K₂ZnI₄ (space group P2₁/m)
functional: HSE06
calculated band gap: 4.2 eV

layered perovskite LiYTiO₄ (space group P4̄2₁m)
functional: r2SCAN+rVV10
calculated band gap: 2.9 eV

NaRh₂ZnAs (space group I4/mmm)
functional: HSE06
calculated band gap: 0.0 eV

Na₃PO₄ (space group R3c)
functional: r2SCAN
calculated band gap: 4.8 eV